When Ti$_{9}$Zr$_{5}$S$_{28}$ (space group P2/m) is calculated with r2SCAN+rVV10, the D$_{calc}$ is 3.43 g/cc, the signed distance to the hull of all other phases (positive above) is 17 meV atom⁻¹ and the cohesive energy of the solid is 5.41 eV/atom.
When K2ZnO2 (space group Ibam) (temperature: 300) is calculated with Boltzmann equation in PET-MAD (on a structure that the potential relaxed and DFT didn't), the average phonon thermal conductivity at room temperature from Boltzmann transport with an ML potential is 1.40 W/m-K, the lattice contribution to the thermal conductivity at room temperature, maximum over all directions (Boltzmann transport, machine-learnt potential) is 2.00 W/m-K, the MLIP-BTE phonon thermal conductivity at room temperature, minimised over all directions is 0.90 W/m-K, the κ$_{L}$ anisotropy (max/min) at room temperature from the phonon BTE with an ML potential is 2.31, the average isotopically pure lattice thermal conductivity at room temperature (BTE, machine-learning potential) is 1.40 W/m-K and the mean frequency-normalised phonon linewidth at room temperature from MLIP-based Boltzmann transport is 7.8 %.
When Li$_{3}$NaI$_{4}$ (space group P3m1) is calculated with r2SCAN+rVV10, the lowest optical phonon frequency at Γ is 19 cm-1 and the highest zone-centre phonon wavenumber with the longitudinal-optical (LO) correction is 358 cm-1.
We ran r2SCAN+rVV10 with independent particles and HSE06's gap, where absorption reaches 1 per μm on ScLiRb$_{2}$Cl$_{6}$ (space group Fm$\bar{3}$m) and found that its photon energy at which the absorption coefficient reaches 1 μm⁻¹ is 5.46 eV.
We ran r²SCAN on Bi$_{7}$PdNa$_{8}$Sb$_{2}$ (space group Pm) and found that its D$_{calc}$ is 6.75 g/cc, its signed distance to the hull of all other phases (positive above) is 23 meV atom⁻¹, its cohesive energy of the solid is 2.25 eV/atom and its DOS at the Fermi level is 0.32 per eV per atom.
When SiH (space group Pnma) is calculated with r2SCAN+D4, the formation energy is 0.04 eV/atom.
We ran HSE on NbSe2I2 (space group C2/m) and found that its computed minimum direct band gap is 1.76 eV.
When TiSrN$_{2}$ (space group P4/nmm) is calculated with PBEsol, fully quasi-harmonic, the mean linear thermal expansion coefficient at room temperature (full QHA, PBEsol) is 8.2 ppm/°C.